Simulation summary

Task: estimate the GGA-PBEsol result for NiCu₃Ga₄Al₄ [P-43m, cubic] (wavelength: 633, thickness: 10).
Answer: yellowness b* -19, chroma C* 19, share of sunlight that a flat surface absorbs 27 %, transmittance of daylight through a film 10 nm thick 25 %, width of the hyperbolic range of photon energy 0.00 eV and contrast of the reflectance between polarisations at 633 nm 0 points